Computed values

compound & system & functional & remark & Fermi level above the amorphous In2O3 VBM at which charge states +1 and -1 have equal formation energy [eV] \\
\hline
V_O with added N near the a-HfO2/a-In2O3 interface & 2.0 Å into the amorphous HfO2 from interface 1 & TASK & one site in one model; includes a wider rearrangement of the stack; the same calculation in HSE06 missed its lab check & 1.56 \\